DFT results

Calculations on Hf2PdZn2 [I4/mmm] with DFT-PBEsol yield a mass per unit volume of 11.89 g/cm3 and an electronic DOS g(E_F) of 0.80 per eV per atom.
With r²SCAN+rVV10, we obtain for Ca3Cu2P2S [P63/mmc] a mass per unit volume of 3.65 g/cm3 and a crystal binding energy relative to isolated atoms of 4.48 eV atom⁻¹.
With DFT-PBE, we obtain for L12 Pt3Sc a mass per unit volume of 16.29 g/cm3, an energy above the lowest-energy combination of other phases of -328 meV/atom, a crystal binding energy relative to isolated atoms of 6.23 eV atom⁻¹ and an electronic DOS g(E_F) of 0.79 per eV per atom.
In experiments on Zr3N4 (phase not stated), the density is 5.9 g/cm³. With DFT-r2SCAN, we obtain for zirconium(IV) nitride [No. 11] a mass per unit volume of 5.56 g/cm3 and a crystal binding energy relative to isolated atoms of 6.91 eV atom⁻¹.